Na$_3$Ag$_2$Cl$_5$(010) slab [Immm, #71], t$_{film}$ = 11.0 Å by PET-OMat-S (machine-learned potential) → surface energy σ 0.13 J/m^2
ZrO2 [P42/nmc], (100) surface, 5.4 Å film by PET-OMAD-S (machine-learned potential) → surface energy σ 1.77 J/m^2 [experimental value: ZrO2 (tetragonal, P42/nmc): mean surface energy = 0.9 J/m² (powder, nanostructure, surface enthalpy, nanocrystalline, area from XRD crystallite size, oxide melt solution calorimetry)]
Ag$_2$ClBr(11$\bar{2}$0) slab [R$\bar{3}$m, #166], t$_{film}$ = 7.9 Å by PBE+D3(BJ) → surface energy σ 0.52 J/m^2
WMoSi$_4$(110) slab [P4/mmm, #123], t$_{film}$ = 9.0 Å by DFT-PBEsol → surface energy σ 2.49 J/m^2
In$_2$AlP$_2$As(11$\bar{2}$0) slab [P3m1, #156], t$_{film}$ = 10.4 Å by SevenNet-0 (machine-learned potential) → surface energy σ 0.55 J/m^2
TaW5 [P2/m], (100) surface, 8.2 Å film by EAM (force field) → surface energy σ 3.18 J/m^2
Ce$_2$NiSi$_3$(11$\bar{2}$0) slab [P$\bar{6}$m2, #187], t$_{film}$ = 8.1 Å by DFT-PBEsol → surface energy σ 1.59 J/m^2
TiNbSi4 [Amm2], (010) surface, 7.0 Å film by DFT-PBE (remark: doubtful: it includes the strain energy of another functional's geometry) → surface energy σ 1.78 J/m^2